First-principles data

crystal & case & method & remark & result \\
\hline
hydroxylated α-cristobalite SiO$_2$(101) (4.9 OH/nm², single silanols) & etch step (*O)3SiF + CHF3(g) → (*O)2SiF2 + *OCHF2 (CHF3 breaking the Si-O back bond), computational cell spanning 1.63 nm² in the surface plane & RPBE//r²SCAN+rVV10 & not checked against measurements & adsorption energy before reaction (negative if bound) 0.07 eV; reaction energy (from the separated reactants to the product) 1.29 eV \\
β-Si3N4(0001) with 6.0 NH2 and 6.0 NH per nm² & reaction N-H* + Hf(OtBu)4 → N-Hf(OtBu)3* + tBuOH (first ligand exchange), 1.50 nm² cell & ωB97M-V//r²SCAN+rVV10 & not checked against measurements & adsorption energy before reaction (negative if bound) -1.05 eV; reaction energy (from the separated reactants to the separated products) -0.17 eV; reaction energy (from the separated reactants to the separated products, at the best site found) -0.29 eV; reaction energy (from the separated reactants to the adsorbed products, before desorption) -0.69 eV; desorption energy of the gaseous product 0.52 eV \\